Within LDA, a 2D form of ordered SnS0.5Se1.5 (space group Cm, monoclinic) (1L nanosheet) (remark: doubtful) is found to have an ionization potential of 6.23 eV.